Calculated properties

formula & space group & functional & result \\
\hline
MnAlF7 & Pmmn & r²SCAN+U & V$_{avg}$ (vs. Li, lower cutoff 1.5 V) 3.38 V; specific capacity Q for Li at potentials ≥ 1.5 V 499 mAh/g; ΔV/V (Li half-cell, discharged to 1.5 V) -7 % \\
Co$_8$(AsPO$_7$)(P$_2$O$_7$)$_3$ & P1 & r²SCAN+U & V$_{avg}$ (vs. Li, lower cutoff 1.5 V) 2.81 V; specific capacity Q for Li at potentials ≥ 1.5 V 465 mAh/g; ΔV/V (Li half-cell, discharged to 1.5 V) 35 %; fraction of the capacity that full reduction of Co could account for 76 % \\
MgCrF$_6$ & R$\bar{3}$ & r²SCAN+U & V$_{avg}$ (vs. Li, lower cutoff 1.5 V) 3.02 V; specific capacity Q for Li at potentials ≥ 1.5 V 563 mAh/g; ΔV/V (Li half-cell, discharged to 1.5 V) 13 % \\